Q: What does hybrid DFT (HSE06) give for monoclinic Na3LuTiO5 (space group C2/m, #12)?
A: The net magnetization is 0.0 Bohr magnetons per atom.

Task: estimate the DFT (r2SCAN) result for hexagonal SrAgP (space group P63/mmc, #194).
Answer: formation enthalpy -0.9 eV per atom

Q: What does r2SCAN+rVV10 give for trigonal Pb2SnTeSe2 (space group P-3m1, #164)?
A: The calculated Eg is 0.3 eV.

Q: What does DFT (r2SCAN) give for SrZnPH (space group P3m1)?
A: The V/N is 17 Å³/atom.